Simulation summary

Ba₃Pb₅O₈ (I4mm) was studied in GGA-PBEsol, where its mean electron mass equals 1.18 electron masses.

Within EAM (force field), Ta₃AgAu (Cm) (remark: doubtful: it relaxed to a cell whose proportions differ from the given one's by over 8%) is found to have a volume of 18 Å³ per atom.